First-principles data

With PBEsol with a finer k-mesh on r2SCAN+rVV10 geometries, we obtain for ferroelectric orthorhombic (Pca2_1) Hf0.5Zr0.5O2(111) sandwiched between short-circuited Cu(111) electrodes (film thickness 6 cation planes, chemically ordered alloy, face-centered cubic copper strained in-plane to match the film, atomically sharp interfaces, single-domain state, P measured from cubic fluorite) (remark: the same calculation in r2SCAN+rVV10 missed its lab check; the electrode is strained by up to 5.7%; includes any change in the interface's bonding) a Φn(P away from electrode) − Φn(P toward electrode) of 0.13 eV.
With ωB97M-V//ωB97X-D3(BJ), we obtain for the electron-attachment-induced cleavage of vapor-phase MoSCl2 into neutral MoCl2 and the atomic sulfur anion (remark: not checked against measurements; unsure, as CCSD(T) disagrees) a reaction threshold energy from thermochemistry at 0 K of 2.28 eV.
With LC-ωPBE-D3(BJ)/SMD//B3LYP-D4 with no outer waters, we obtain for the reaction of [Co(H2O)6]²⁺ with C2H2N3⁻ in water to give [Co(C2H2N3)(H2O)5]⁺ and H2O (ligand, in any protonation state: 1,2,4-triazole) (remark: the same calculation in ωB97M-V/SMD missed its lab check; the method's mean absolute error on like measurements is 8.8 log units) a log K for binding at 25 °C of 10.7.
With transition-state theory on HSE06-D3(BJ)//r2SCAN+rVV10, we obtain for the reaction Ru(tmm)(CO)3 → Ru(tmm)(CO)2* + CO (Ru(tmm)(CO)3 = tricarbonyl(trimethylenemethane)ruthenium) at a full inhibitor layer of trichloro(propyl)silane (bound by Si(nPr)Cl3 + H* → SiC3H7Cl2* + HCl; 2.6 per nm²) on amorphous Si3N4 with 4.3×10¹⁴ cm⁻² NH2 and 4.3×10¹⁴ cm⁻² NH (1.16 nm² slab cell, gas phase at 10 Pa) (remark: not checked against measurements; a higher saddle may lie on the way; from a constrained structure, not a true saddle; its edge-sharing tetrahedra may be unusually reactive; one patch of a glass that a learned potential made; the slab has a lower form; with estimated vibrations) a base-10 logarithm of the per-site net rate in s⁻¹ at 150 °C, assuming no competing reactions of -23.4, a base-10 logarithm of the per-site net rate in s⁻¹ at 250 °C, assuming no competing reactions of -19.0 and a base-10 logarithm of the per-site net rate in s⁻¹ at 350 °C, assuming no competing reactions of -16.0.